Simulation summary

Calculations on NaBiTe2 [R-3m, #166] with rev-vdW-DF2 yield a volume of 33.6 Å³/atom.
Calculations on L12 Ni3In (+2.4% uniaxial strain parallel to [001]) with AM05 yield a net moment of 0.18 μB/atom.
With TM, we obtain for MgAgCu2 [P4/mmm, #123] a calculated band gap of 0.00 eV.
With DFT (PBEsol), we obtain for TaMoSi2 [Pmm2, #25] a lowest optical phonon at the zone centre (negative if imaginary) of 113.0 cm⁻¹.
Calculations on CaTi2Ir2 [I4/mmm, #139] (under 5 GPa pressure) with DFT (PBEsol) (remark: without LO-TO splitting) yield a top optical phonon of 319 cm-1.
Calculations on Li3PO4 [P-43m, #215] with SCAN+rVV10 yield an energy of formation of -2.48 eV/atom. As measured, Li3PO4 (phase not stated) has a formation enthalpy of -2095.8 kJ/mol (298.15 K).
Calculations on MgCd2HgTe4 [Pm] (at 4 GPa) with BEEF-vdW yield a calculated band gap of 0.70 eV.
With r2SCAN+D3(BJ)-ATM, we obtain for Rh2PdZn3 [P4/mmm, #123] (under 12 GPa pressure) a density of states within about 0.2 eV of the Fermi level of 0.335 states/eV per atom.
With DFT (PBEsol), we obtain for Co6Zn3Si2Ge [Cmmm, #65] ((001) biaxial strain, ε = -2%) (remark: without LO-TO splitting) a top optical phonon of 400 cm-1.
With DFT (PBEsol), we obtain for KNa5H4F2 [Cm, #8] a volume of 14.5 Å³/atom.
With r2SCAN+D3(BJ), we obtain for HfNI [P4/nmm, #129] (in the unit cell of ThNI) a mean distance to the nearest neighbour of 2.626 Å and a mean distance from the Hf site to its 4 nearest neighbours of 2.189 Å.
Calculations on Co3AlGa2 [P-3m1, #164] with DFT (PBEsol) yield a bulk modulus of 200 GPa.